formula & system & theory & remark & log10 A (s⁻¹), reaction from the adsorbed state, 250 °C & lg(k/s⁻¹) for the reaction starting from the adsorbed state, 250 °C \\
\hline
amorphous HfO2 with 6.7×10¹⁴ OH/cm² & reaction O-[C3H9Si]* + Hf(NMe2)4 → O-Hf(NMe2)3* + [C3H9Si]NMe2 (Hf(NMe2)4 = tetrakis(dimethylamido)hafnium) at a full inhibitor layer of (dimethylamino)trimethylsilane (bound by SiMe3(NMe2) + H* → SiC3H9* + C2H7N; 2.5 per nm²), 1.19 nm² cell, gas at 10 Pa & transition-state theory on r²SCAN+rVV10 & not checked against measurements; an unconfirmed saddle; one patch of a glass that a learned potential made; other bonds change too; with estimated vibrations & 9.8 & -7.3 \\
clean (0001) surface of ruthenium & reaction Hf(NMe2)4 → Hf(NMe2)3* + NMe2* (Hf(NMe2)4 = tetrakis(dimethylamido)hafnium) at a full inhibitor layer of HCOOH (bound by HCOOH → CHO2* + ½ H2; 7.6 per nm²), 1.57 nm² cell, gas at 10 Pa & transition-state theory on r²SCAN+rVV10 & not checked against measurements; from a constrained structure, not a true saddle; the inhibitors move aside, over an unknown barrier; with estimated vibrations & 8.6 & -37.7 \\